Computed values

r²SCAN+rVV10 gives C₁₁H₁₁AgN₂O₃S (P1̄, no. 2) a bulk modulus K of 19 GPa.
r2SCAN gives Ag3SbS3 (P21/c) a bulk modulus K of 30 GPa.
r2SCAN predicts that YFeSn₂ (P1̄, no. 2) has a bulk modulus K of 64 GPa.
r²SCAN+U gives MnNbO₄ (C2/m, no. 12) a bulk modulus K of 146 GPa.
r²SCAN+U predicts that LaMnCrO₆ (P3̄1c, no. 163) has a bulk modulus K of 154 GPa.
r2SCAN gives Sc2Pt2SbAs (Pm) a bulk modulus K of 126 GPa.
r2SCAN predicts that La₃Co₄Ge₄ (I4̄3m, no. 217) has a bulk modulus K of 96 GPa.
r2SCAN predicts that ScSbO₃ (C2/c, no. 15) has a bulk modulus K of 74 GPa.